Calculated properties

At the HISS+SOC level, Sr3Y2O6 (I4/mmm) (on the lattice of Sr3Sc2O6) shows a calculated band-gap energy of 5.22 eV.
According to DSH, ordered AlP0.5As0.5 (Pmc21) (+1.5% uniaxial strain along [100]) has a calculated band-gap energy of 2.42 eV.